* RuAl [Pm-3m], randomly placed Hf atoms on Al sites, 11.8 per 100 lattice sites, or 24% of the Al sites: GGA-PBEsol typical Hf–Hf nearest-neighbor distance 3.14 angstrom, typical nearest-neighbor distance from Hf to Al 2.99 angstrom, typical nearest-neighbor distance from Hf to Ru 2.63 angstrom, typical Al–Al nearest-neighbor distance 2.99 angstrom, typical nearest-neighbor distance from Al to Ru 2.58 angstrom, typical Ru–Ru nearest-neighbor distance 2.94 angstrom